Calculated properties

crystal; symmetry; system; method; result
NiAs-type SnPt; No. 194; uniaxially strained by +1% along [11-20]; PET-OMat-S (machine-learned potential); "energy relative to the unstrained cell 0.524 meV/atom; uniaxial stress, positive in tension 0.798 GPa"
monoclinic AlSc5N6; No. 12; +3% (001) biaxial strain; HSE06; theoretical band gap 1.1 eV
orthorhombic Pd4S5F3; No. 44; under 9 GPa; PBEsol; volume 15 Å³ per atom
trigonal CdSiMoO6; No. 149; uniaxially strained by +3.6% along [1-100]; PBEsol; "energy relative to the unstrained cell 8.248 meV/atom; uniaxial stress, positive in tension 6.688 GPa"